Calculated properties

According to BLYP, Al2NP [R3m] (uniaxial [1-100] strain of -0.8%) has an energy relative to the unstrained structure of 0.427 meV/atom and a σ (uniaxial, tension positive) of -1.146 GPa.
At the SevenNet-l3i5 (machine-learned potential) level, Ga3PAs2 [Cm] (uniaxial [001] strain of +2.4%) shows an energy relative to the unstrained structure of 3.127 meV/atom and a σ (uniaxial, tension positive) of 1.881 GPa.